{"formula": "intermetallic ReRuOs (001) surface", "sg": "P2_1/m, #11", "xc": "r²SCAN", "electron work function [eV]": 4.79}
{"formula": "tantalum gallium carbide Ta5Ga3C", "sg": "P6_3/mcm, #193", "case": "(21-30) surface", "xc": "r²SCAN", "electron work function [eV]": 4.71}
{"formula": "SrCu4Zn2", "sg": "Pnma", "case": "(011) surface", "xc": "r²SCAN", "electron work function [eV]": 2.94}
{"formula": "Mg3Rh3In", "sg": "R-3m", "case": "(01-12) surface", "xc": "r²SCAN", "electron work function [eV]": 3.96}